{"compound": "CuN3", "space_group": "I41/amd", "system": "(100) surface, terminated by CuN3 over N, from the bulk band edges", "method": "r2SCAN+rVV10", "E_vac − E_CBM [eV]": 3.44}
{"compound": "ordered Mg0.5Cd0.5Se", "space_group": "R3m", "system": "(11-20) surface, terminated by MgCdSe2 over MgCdSe2, from the bulk band edges", "method": "HSE", "E_vac − E_CBM [eV]": 4.11}